Simulation summary

Al(C$_{2}$H$_{5}$)$_{3}$ + AlH$_{3}$ → AlH(C$_{2}$H$_{5}$)$_{2}$ + AlH$_{2}$(C$_{2}$H$_{5}$) (gas-phase ligand exchange) / transition-state theory with Eckart tunneling on ωB97M-V//ωB97X-D3(BJ) (remark: not checked against measurements; in ωB97M-V at 300 °C it's limited by collisions, so only an upper bound; overstated, as the saddle lies below the reactants; the pair may be trapped as a complex) / log₁₀ of the rate coefficient in cm³ molecule⁻¹ s⁻¹ at 100 °C in the high-pressure limit -9.4 / log₁₀ of the rate coefficient in cm³ molecule⁻¹ s⁻¹ at 200 °C in the high-pressure limit -9.3 / log₁₀ of the rate coefficient in cm³ molecule⁻¹ s⁻¹ at 300 °C in the high-pressure limit -9.4 / log₁₀ of the rate coefficient in cm³ molecule⁻¹ s⁻¹ at 400 °C in the high-pressure limit -9.6
normal O site near the interface of an amorphous HfO$_{2}$ film on amorphous InGa$_{3}$Zn$_{2}$O$_{8}$, 2.5 Å into the amorphous InGa3Zn2O8 from interface 1, total charge +1, reaction: O-H → H on another O, sought towards the channel's middle / HSE06 + transition-state theory with a kT/h prefactor (remark: one path at one site in one model; not checked against measurements) / log10(k$_{f}$/s⁻¹) with zero-point energy correction at 125 °C 9.6 / log10(k$_{f}$/s⁻¹) with zero-point energy correction at 400 °C 11.2 / log10 k_−1 (k_−1 in s⁻¹, reverse step, ZPE-corrected) at 125 °C -3.2 / log10 k_−1 (k_−1 in s⁻¹, reverse step, ZPE-corrected) at 400 °C 3.6
reaction Ru(PhEt)(chd)* → Ru(PhEt)* + chd* on Ru(0001) precovered with 1.3 PhEt per nm², 1.59 nm² cell, PhEt: ethylbenzene, chd: 1,3-cyclohexadiene / harmonic transition-state theory on r²SCAN+rVV10//rev-vdW-DF2 (remark: the same calculation in rev-vdW-DF2 missed its lab check on clean surfaces' barriers; the path may rise further; any barrier to entering the layer is left out; only an estimate, as no saddle converged; may be too fast, as any rise to the separated fragments isn't counted) / log10 of the reactive uptake coefficient at 300 °C, excluding site blocking by the layer 0.0
1,3-dimethylimidazol-2-ylidene adsorbed on bare α-MoO3(010), coverage 0.77 per nm², intact / RPBE-D3//r²SCAN+rVV10 (remark: its spin isn't that in which it was relaxed; the program warned about an electronic state) / E$_{ad}$ (negative values indicate attraction to the surface) -2.11 eV
gas-phase dissociative ionization e⁻ + AlCpMe2 → AlMe2⁺ + Cp + 2 e⁻ / CCSD(T)//ωB97X-D3(BJ) (remark: not checked against measurements) / thermodynamic energy threshold E$_{thr}$ at 0 K 9.59 eV
monoclinic (P21/c) Hf0.5Zr0.5O2 with Gd on 6.25% of the cation sites, Sc on 6.25% of the cation sites and compensating vacancies on 3.12% of the O sites, stress-free, one quasi-random Hf14Zr14Gd2Sc2O62 cell / r²SCAN+rVV10 (remark: not checked against measurements) / ε$_{∞}$ (mean) 4.60
ScF$_{3}$(100) at its fivefold site, reaction Sc(OCH3)* + F* + CH3OH(g) → Sc(OCH3)2* + HF(g) at a top Sc atom (originally bonded to 5 F), 1.62 nm² surface cell / rev-vdW-DF2//r²SCAN+rVV10 (remark: not checked against measurements) / ΔE$_{uptake}$ of the ligand 0.54 eV
dissociation of adsorbed Rh(CH$_{2}$CHCHCH$_{2}$) into adsorbed Rh(CH$_{2}$CHCCH$_{2}$) and H on Rh(211) / rev-vdW-DF2 / breaking C-H bond distance at the TS 1.65 Å / imaginary frequency of the transition state (magnitude, rigid slab) 783 cm⁻¹ / q$_{Bader}$(ads) at the TS -0.11 e / ΔZPE‡ (forward) -0.14 eV
formation of the CO⁺ fragment ion via e⁻ + Co(CO) → Co + CO⁺ + 2e⁻ in the gas phase / r²SCAN-D4//ωB97X-D3(BJ) (remark: not checked against measurements) / thermodynamic energy threshold E$_{thr}$ at 0 K 15.43 eV
tetragonal ZrO$_{2}$ in P42/nmc with Si on 6.25% of cation sites, dopants filling adjacent cation planes in sequence, normal to b of the polar phase, no external stress, supercell composition Zr$_{30}$Si$_{2}$O$_{64}$ / DFT (r2SCAN) (remark: the same calculation in r2SCAN+rVV10 missed its lab check) / ΔE vs. Pca2_1 -81.0 meV per formula unit
beryllium-doped HfO$_{2}$ in the polar Pca2_1 phase, Be on 9.38% of cation sites with compensating V_O on 4.69% of O sites, stress-free, Hf$_{29}$Be$_{3}$O$_{61}$ SQS supercell, one configuration / r²SCAN+rVV10 (remark: the polar phase is strongly distorted; a more distorted form of the stress-free polar phase is lower) / mean Bader charge on Be atoms 1.77 e / mean Bader charge on Hf atoms 2.72 e / mean Bader charge on O atoms -1.38 e
a 4-atom Pd cluster on Mo(110), unreacted with the surface / r²SCAN+rVV10 (remark: this method missed its lab check) / energy of the heaped or upright form less the flat-lying form 2.04 eV
gaseous CrOF4⁺, doublet, rearranged, cation of: tetrafluorooxochromium / ωB97X-D3(BJ) / lowest Hirshfeld spin population on a single F atom -0.22 / maximum Hirshfeld net spin (α − β) at any one fluorine centre 0.06
atomic H adsorbed on Al/Ir-terminated IrAl(110) precovered with 3.9 Al per nm², surface cell area 1.02 nm² / RPBE//rev-vdW-DF2 (remark: the same calculation in rev-vdW-DF2 missed its lab check on clean surfaces) / formation energy w.r.t. H$_{2}$ gas -0.62 eV / change in adsorption energy relative to the clean surface (positive = weaker binding) -0.11 eV
a Si dangling bond (backed by two Si and one O) near the interface of HfO2/SiO2 on Si(001), 0.6 Å into the Si from interface 1, the upper (001) face of Si against SiO2, total charge 0, reaction: Si• + H2O → Si-OH + H / RPBE (remark: one path at one site in one model; the released atom ends up bonded, not free; an end point may not be fully relaxed; not checked against measurements) / energy change from the isolated neutral dangling bond and gaseous H$_{2}$O to the initial state -0.98 eV / apparent reaction barrier measured from the isolated neutral dangling bond and gaseous H$_{2}$O 0.99 eV / final-state energy, E$_{FS}$, with the bare neutral dangling bond and H$_{2}$O in the gas phase as the energy zero 0.40 eV
gas-phase reaction Ti(OMe)4 → Ti(OMe)3 + OMe / PBE0-D3(BJ) / Ti-O bond length to the leaving ligand in the reactant 1.792 Å / summed Wiberg-Mayer bond order to the departing ligand 0.96 / reciprocal of the compliance constant of the bond that breaks 346 N/m / total Bader charge of the departing ligand in the reactant complex -0.58 e / non-ZPE-corrected dissociation energy to fragments in their unrelaxed geometries 445 kJ mol⁻¹